First-principles data

formula & symmetry & case & method & nanoparticle formation energy ΔE$_f$ at a size of 5 nm, using slab models relaxed only with a machine-learned interatomic potential [eV atom⁻¹] \\
\hline
hexagonal potassium zinc antimonide K$_2$Zn$_3$Sb$_3$ & #193 & face: (0 0 1) & r2SCAN+rVV10, with faces that a learned potential relaxed and DFT didn't & -0.146 \\
NdTaO4 & P21/c & - & r2SCAN, with faces that a learned potential relaxed and DFT didn't & -3.360 \\
hexagonal delafossite YCuO$_2$ & - & - & r2SCAN+U, with faces that a learned potential relaxed and DFT didn't & -2.528 \\
monoclinic Sc$_5$SbSe$_5$ & #12 & - & r2SCAN, with faces that a learned potential relaxed and DFT didn't & -1.625 \\
rhombohedral gadolinium oxide Gd$_2$O$_3$ & #166 & - & r2SCAN, with faces that a learned potential relaxed and DFT didn't & -3.495 \\
Na3AuGe5 & P-62m & face: (0 0 1) & r2SCAN+rVV10, with faces that a learned potential relaxed and DFT didn't & 0.008 \\
monoclinic Ga$_2$GeO$_5$ & #10 & - & r2SCAN, with faces that a learned potential relaxed and DFT didn't & -1.849 \\
rhombohedral Ti$_4$GeN$_3$ & #166 & - & PBEsol, with faces that a learned potential relaxed and DFT didn't & -1.436 \\
cubic zirconium ruthenium antimonide Zr$_2$RuSb$_2$ & #216 & - & r2SCAN, with faces that a learned potential relaxed and DFT didn't & -0.420 \\
cubic lithium gallium nitride Li$_3$GaN$_2$ & #206 & - & r2SCAN, with faces that a learned potential relaxed and DFT didn't & -0.572 \\
ludwigite-type Ni$_2$FeO$_2$(BO$_3$) & - & - & r2SCAN+U, with faces that a learned potential relaxed and DFT didn't & -1.678 \\
NbN & P-62m & - & PBEsol, with faces that a learned potential relaxed and DFT didn't & -1.052 \\